DFT results

formula & symmetry & case & theory & result \\
\hline
sodium lutetium oxide NaLuO2 & R-3m & - & r2SCAN meta-GGA & maximum zone-center phonon frequency without the nonanalytic correction 510 cm-1; frequency ω of the phonon with the highest Raman intensity 391 cm-1; absolute Raman efficiency of the dominant line at wavenumbers greater than 50 cm⁻¹ 51.9 10⁻⁹ per cm and steradian; Raman efficiency summed over all non-longitudinal modes above 50 cm⁻¹ 58.7 10⁻⁹ per cm and steradian; integrated intensity of the strongest Raman peak relative to the total above 50 cm⁻¹ (LO modes excluded) 88 % \\
SnCl2·H2O & Pnma & window: 120 400 & r2SCAN meta-GGA & maximum zone-center phonon frequency without the nonanalytic correction 3716 cm-1 \\
DyH2 & Fm-3m & - & r2SCAN meta-GGA & maximum zone-center phonon frequency without the nonanalytic correction 1150 cm-1; wavenumber of the softest optical phonon 923 cm-1; vibrational frequency of hydrogen moving in phase with its own copies 1040 cm-1 \\
cesium platinum fluoride Cs2PtF4 & P4/mmm & - & r2SCAN+rVV10 & maximum zone-center phonon frequency without the nonanalytic correction 535 cm-1; position of the strongest IR band 501 cm-1; IR intensity ratio I_max/ΣI 63 %; IIR of the most intense line 490 km/mol per formula unit; total IR intensity per unit volume 4.71 km/mol per Å³ \\